{"formula": "GaMn₂Cr", "sg": "P4/mmm", "xc": "GGA-PBEsol", "remark": "doubtful; without LO-TO splitting", "highest zone-center phonon frequency [cm⁻¹]": 283}
{"formula": "1T-TiSe₂", "xc": "r2SCAN-L", "density of states within about 0.4 eV of the Fermi level [states/eV per atom]": 0.327}
{"formula": "Sn₂Pb₅Se₂Te₅", "sg": "Cm", "case": "point defect Ga_Pb (site 5 of 5), 1 of 15 replaced", "xc": "GGA-PBEsol", "substitution energy [eV]": 0.7}
{"formula": "MnMo₅Nb₆", "sg": "Immm", "case": "neutral point defect Mn_Mo (site 1 of 3), vs. pure elements, 24 atoms/cell", "xc": "SevenNet-l3i5 (machine-learned potential)", "formation energy [eV]": 0.2}
{"formula": "beta-KP₂SbSe₆", "case": "neutral point defect V_P (site 2 of 2), vs. pure elements, 40 atoms/cell", "xc": "GGA-PBEsol", "formation energy [eV]": 1.6}
{"formula": "ZrNi2Si2", "sg": "I4/mmm", "case": "Hf substituting for Zr, 1 in 5", "xc": "AM05", "remark": "doubtful: it includes the strain energy of another functional's geometry", "substitution energy [eV]": 0.3}
{"formula": "AlZnMg₃", "sg": "C2/m", "case": "(100) facet, 10.4 Å thick layer", "xc": "GGA-PBEsol", "work function [eV]": 3.4}
{"formula": "Ru₂MoZr₃Si₃", "sg": "Cm", "case": "neutral point defect Si_Ru, 27-site supercell", "xc": "r²SCAN", "mean outward shift of the defect site's first shell of neighbours [Å]": 0.001, "largest shift of a host atom [Å]": 0.271}
{"formula": "NiPd₄", "sg": "I4/mmm", "case": "(001) facet, 9.3 Å thick layer", "xc": "r²SCAN", "work function [eV]": 5.1}
{"formula": "Al₃PtTi₂", "sg": "Cmmm", "case": "(100) facet, 9.5 Å thick layer", "xc": "rMS-RPBEl", "density of states within about 0.2 eV of the Fermi level [states/eV per atom]": 0.632}
{"formula": "Pd₂Nb", "sg": "Immm", "case": "point defect Bi_Nb, 1 of 9 replaced", "xc": "r²SCAN", "lattice constant a [Å]": 2.854, "lattice constant b [Å]": 3.945, "lattice constant c [Å]": 8.453, "mean distance from the doped site to its 12 nearest neighbours [Å]": 2.880, "change in volume per atom [%]": 1.825}
{"formula": "NbTi", "case": "slab model of the (110) surface, approximately 10 Å thick, with Al on the outermost Nb sites", "xc": "r²SCAN", "work function [eV]": 4.1}